Simulation summary

At the r²SCAN ΔSCF on r²SCAN+rVV10 geometries level, a Cl atom (bonded to Al; accepting 2 H bonds from O) of intact adsorbed AlMe2Cl on hydroxylated MgO(111) substrate with 13.1 × 10¹⁴ bridging OH groups/cm² (surface coverage 1.09 nm⁻²) (remark: not checked against measurements) shows a core-level Cl 2p3/2 binding-energy shift (relative to Cl bonded to Al in gaseous AlMe2Cl) of -3.55 eV, an initial-state part of the Cl 2p3/2 shift (relative to Cl bonded to Al in gaseous AlMe2Cl) of -2.55 eV and a final-state (screening) part of the Cl 2p3/2 shift (relative to Cl bonded to Al in gaseous AlMe2Cl) of -1.00 eV.

At the HSE level, F substituting for O (F_O) in monoclinic hafnium oxide (ground-state configuration in each charge state) (remark: not checked against measurements) shows an E(0/+) - E_VBM of 5.52 eV, a pressure coefficient of the (+1/0) transition level relative to the valence band maximum of 13 meV/GPa and a d[EC − ε(+1/0)]/dP of -12 meV/GPa.